Calculated properties

1. OH-functionalized amorphous SiO<sub>2</sub> (4.1 groups/nm²), reaction O-H* + O-Mg(OH)* → (O)2Mg* + H2O (condensation; following O-H* + MgCp2 → O-Mg(C5H5)* + CpH and then O-Mg(C5H5)* + H2O → O-Mg(OH)* + CpH; the grafted Mg is bonded to one O and two OH of the surface), cell area 1.45 nm²: r2SCAN+rVV10 (remark: one patch of a glass that a learned potential made; the starting surface has a lower form) H-O distance at the transition state (a bond that the reaction forms) 1.32 Å, O-H distance at the transition state (a bond that the reaction breaks) 1.13 Å, Mg-O distance at the transition state (a bond that the reaction breaks) 1.96 Å, lower bound on the transition state's imaginary frequency 550 cm-1